First-principles data

MoOCl4 adsorbate on a dried a-SiO2 slab with strained, exposed Si and 1.4 free OH groups/nm², adsorbed as the whole molecule, 0.69 per square nanometre
functional: ωB97M-V//r²SCAN+rVV10
remark: the same calculation in r2SCAN+rVV10 missed its lab check; one small patch, and a learned potential made the glass; the surface is metastable, as it has a lower form; at best metastable, as a reacted form is lower in r2SCAN+rVV10
adsorption energy (negative if bound): -0.88 eV